CrO2Cl2 [P21], at 1.5 GPa by r2SCAN+D3(BJ) → atomic volume 18.7 Å³ per atom
Ba4Nb2O9 [P63/m] by GGA-PBEsol → atomic volume 17.5 Å³ per atom
Be1 Hg3 S4 [No. 215] by BLYP → atomic volume 24.6 Å³ per atom
Au1 Cu1 In4 Sr2 [No. 38] by r²SCAN → atomic volume 25.2 Å³ per atom